First-principles data

* H-covered Si(001)-2×1 with rebonded SB steps, reaction SiH4(g) + H* → SiH3* + H2(g) (exchange with a surface group; the molecule's Si atom gives one of its own H atoms to the leaving group, and takes the surface's) at a surface Si atom that is rebonded to a step, 4.73 nm² cell: ωB97M-V//r²SCAN+rVV10 (remark: not checked against measurements) barrier height referenced to the adsorbed state 2.42 eV, ΔE‡ measured from the infinitely separated reactants 2.16 eV, barrier for the back reaction of the adsorbed products 2.31 eV, overall energy barrier including desorption (largest rise from any state to a later one) 2.42 eV
* α-cristobalite SiO2(101) with 4.9 single silanols per nm², etch step (*CH2)SiF2(CH3) + H2O(g) → *CH3 + SiF2(CH3)(OH)(g) (H2O breaking the last Si-C back bond), 1.63 nm² cell: HSE06-D3(BJ)//r²SCAN+rVV10 with a CCSD(T) cluster correction (remark: r2SCAN+rVV10 missed its lab check on barriers) E_act (adsorbed reactants → TS) 2.53 eV, transition-state energy minus the sum of the isolated reactant energies 1.83 eV, transition-state energy relative to the adsorbed products 2.93 eV
* (2×1)-reconstructed Si0.5Ge0.5(100) with each dimer atom capped by one H, reaction Ge-H* + SiH2Cl2 → Ge-Cl* + SiH3Cl, cell footprint 1.22 nm²: rev-vdW-DF2//r²SCAN+rVV10 (remark: r2SCAN+rVV10 missed its lab check on barriers; one random arrangement of the alloy) surface reaction barrier starting from the adsorbed state 1.18 eV, transition-state level, with the zero of energy at the separated reactants 0.89 eV